First-principles data

r2SCAN+U and HSE06 gives tetragonal Cr1 Hf1 Nb1 O6 [#102] an electronic permittivity of 4.94, an ionic permittivity of 22.9, a refractive index of 2.22, a birefringence of 0.137, a reflectance below the gap of 0.144 and an electronic polarisability of 14.0 Å³ per formula unit.

r2SCAN+SOC gives electrons in Ti2Pt2GaSb [I-42d] (remark: The undoped crystal's own electrons and holes change the coefficient by 10 μV/K or more up to 10¹⁹ per cm³ at 900 K, and the second set's often at heavier doping and lower temperature too. Those values hang on the gap, and on giving electrons and holes the same relaxation time. HSE06 gives these bands a gap of 1.34 eV) a Seebeck coefficient at 600 K (doping 1e+18 per cm³) of -652 μV/K, a Seebeck coefficient at 600 K (doping 1e+19 per cm³) of -464 μV/K, a Seebeck coefficient at 600 K (doping 1e+20 per cm³) of -273 μV/K and a Seebeck coefficient at 600 K (doping 1e+21 per cm³) of -118 μV/K.